DFT results

ωB97M-V//r²SCAN+rVV10 run on amorphous SiO2 surface with an OH density of 4.1 nm⁻², reaction O-H* + RuCp2 → O-Ru(C5H5)* + CpH (RuCp2 = bis(cyclopentadienyl)ruthenium) at a full inhibitor layer of (dimethylamino)trimethylsilane (bound by SiMe3(NMe2) + H* → SiC3H9* + C2H7N; 2.8 per nm²), less one molecule per cell,, surface cell area 1.45 nm² (remark: not checked against measurements; one patch of a glass that a learned potential made; the slab has a lower form) finished: transition-state energy (relative to the separated reactants) = 1.71 eV, activation barrier (from the adsorbed state) = 2.48 eV, shift of the transition-state energy by the inhibitor (inhibited less uninhibited surface, each at its best site) = 0.90 eV, reaction energy (from the separated reactants to the adsorbed products) = 0.64 eV, reaction energy (from the separated reactants to the separated products) = 2.02 eV